DFT results

GaLuAg$_{2}$Se$_{2}$Te$_{2}$ in C2 | DFT-HSE06 | theoretical band gap 1.71 eV